Calculated properties

With r2SCAN meta-GGA, we obtain for tetragonal MgHfRh2 (P4/mmm) a bare plasma frequency ω_pl of 2.95 eV, a √⟨v_F²⟩ of 6.64 ×10⁵ m/s, a ρλ of 38.8 ×10⁻¹⁶ Ω m², an ω_p,min of 2.83 eV, a highest plasma frequency ω_p in any direction of 3.00 eV and a resistivity–mean free path product along the best axis of 38.6 ×10⁻¹⁶ Ω m².